Calculated properties

reactant complex of the gas-phase oxidative addition Ru(acac)2(CO) + CH3OH → RuH(CH3O)(acac)2(CO), singlet; acac: acetylacetonate
functional: r²SCAN-D4//ωB97X-D3(BJ)
remark: not checked against measurements
enthalpy at 298 K relative to the separated reactants: -84.3 kJ/mol

an intermediate of the gas-phase oxidative addition Ru(cod)(CO)2 + HCl → RuH(cod)Cl(CO)2, singlet, with both the old and the new bonds; cod: 1,5-cyclooctadiene
functional: PBE0-D3(BJ)//ωB97X-D3(BJ)
remark: not checked against measurements
enthalpy at 298 K relative to the separated reactants: -29.5 kJ/mol

the reactant complex of the gas-phase abstraction Ir(EtCp)(CO)2 + NH2 → Ir(cyclo[C(CHCH3)CHCHCHCH])(CO)2 + NH3, doublet
functional: r²SCAN-D4//ωB97X-D3(BJ)
remark: not checked against measurements
enthalpy at 298 K relative to the separated reactants: -21.4 kJ/mol

reactant complex of the gas-phase protolysis Pt(acac)2 + H2O2 → Pt(acac)(OOH) + Hacac, singlet; Hacac: acetylacetone (enol), acac: acetylacetonate
functional: r²SCAN-D4//ωB97X-D3(BJ)
remark: not checked against measurements
enthalpy at 298 K relative to the separated reactants: -34.5 kJ/mol

gas-phase adduct of Pt(CH3)2(CO) with CH3CH2I preceding oxidative addition to form Pt(C2H5)(CH3)2I(CO), 2S+1 = 1
functional: ωB97M-V//ωB97X-D3(BJ)
remark: not checked against measurements
enthalpy at 298 K relative to the separated reactants: -78.1 kJ/mol

gas-phase complex formed between InCl3 and HN(CH3)2 before protolysis releases HCl and leaves In(N(CH3)2)Cl2, 2S+1 = 1
functional: PBE0-D3(BJ)//ωB97X-D3(BJ)
remark: not checked against measurements
enthalpy at 298 K relative to the separated reactants: -141.8 kJ/mol

post-reaction adduct of the gas-phase exchange reaction MoF5 + Al(N(CH3)2)3 → Mo(N(CH3)2)F4 + Al(N(CH3)2)2F, 2S+1 = 2
functional: PW6B95-D3(BJ)//ωB97X-D3(BJ)
remark: not checked against measurements
enthalpy at 298 K relative to the separated reactants: -334.6 kJ/mol

intermediate (IM) formed from MoI4 and SiF2 en route to the insertion product Mo(SiF2I)I3 in the gas phase, triplet, with both the old and the new bonds, off the path
functional: r²SCAN-D4//ωB97X-D3(BJ)
remark: not checked against measurements
enthalpy at 298 K relative to the separated reactants: -82.6 kJ/mol